Simulation summary

HfV3 (Fm-3m); MS2 (remark: doubtful: it includes the strain energy of another functional's geometry); enthalpy of mixing ΔH_mix with respect to pure Im-3m vanadium and Im-3m hafnium: 128.7 meV per atom